{"compound": "hafnium germanate (HfGeO4)", "space_group": "C2/c", "system": "neutral germanium antisite on the hafnium site, 24-site supercell", "method": "HSE06@PBE", "calculated maximum bandgap in the neighbourhood of the Fermi energy [eV]": 3.615, "calculated occupied-unoccupied gap [eV]": 3.615}